Simulation summary

BaPtBi2 [Cmmm] was studied in r2SCAN+rVV10, where its shortest Pt–Bi bond length equals 2.77 Å and its shortest Ba–Pt bond length equals 3.14 Å. Mn₂PuS₄ [Cmcm, orthorhombic] was studied in r²SCAN, where its shortest Mn–S bond length equals 2.43 Å and its shortest Pu–S bond length equals 2.76 Å. Ba₂InGaO₅ [Cmc2₁, orthorhombic] was studied in r²SCAN, where its shortest Ga–O bond length equals 1.81 Å, its shortest In–O bond length equals 2.10 Å and its shortest Ba–O bond length equals 2.65 Å. LiTlSe₂ [I-42d, tetragonal] was studied in r2SCAN+rVV10, where its shortest Li–Se bond length equals 2.52 Å and its shortest Tl–Se bond length equals 2.66 Å. C₁₆H₁₅ClN₂O₆ [P-1, triclinic] was studied in r2SCAN+rVV10, where its shortest H–N bond length equals 1.01 Å, its shortest H–O bond length equals 1.04 Å, its shortest C–H bond length equals 1.08 Å, its shortest C–O bond length equals 1.22 Å, its shortest O–N bond length equals 1.22 Å and its C–C nearest-neighbor distance equals 1.38 Å. CsK₄GaO₄ [Pbca, orthorhombic] was studied in r²SCAN, where its shortest Ga–O bond length equals 1.89 Å, its shortest K–O bond length equals 2.64 Å and its shortest Cs–O bond length equals 2.92 Å. YSc4Mg2 [Cmmm] was studied in r²SCAN, where its Mg–Mg nearest-neighbor distance equals 2.95 Å, its shortest Sc–Mg bond length equals 3.10 Å, its Sc–Sc nearest-neighbor distance equals 3.27 Å and its Y–Y nearest-neighbor distance equals 3.27 Å. CsPmMnBr₆ [P312, trigonal] was studied in r2SCAN+U+rVV10, where its shortest Mn–Br bond length equals 2.71 Å, its shortest Pm–Br bond length equals 2.87 Å and its shortest Cs–Br bond length equals 3.56 Å. Within r2SCAN+U, åkermanite-type Ba₂MnGe₂O₇ is found to have a shortest Ge–O bond length of 1.73 Å, a shortest Mn–O bond length of 2.05 Å and a shortest Ba–O bond length of 2.71 Å. Within r²SCAN, Zr₂CuSi₂ [C2/m, monoclinic] is found to have a shortest Cu–Si bond length of 2.32 Å, a Si–Si nearest-neighbor distance of 2.39 Å and a shortest Zr–Si bond length of 2.75 Å. CsCrP2O2Se4S [C2] was studied in r2SCAN+rVV10, where its shortest P–O bond length equals 1.57 Å, its shortest Cr–O bond length equals 2.02 Å, its shortest P–Se bond length equals 2.22 Å, its shortest P–S bond length equals 2.26 Å, its Se–Se nearest-neighbor distance equals 2.28 Å and its shortest Cs–O bond length equals 3.31 Å. Ca₃Pt₂As₃ [Cmcm, orthorhombic] was studied in r²SCAN, where its shortest Pt–As bond length equals 2.46 Å, its shortest Ca–Pt bond length equals 3.02 Å and its shortest Ca–As bond length equals 3.04 Å.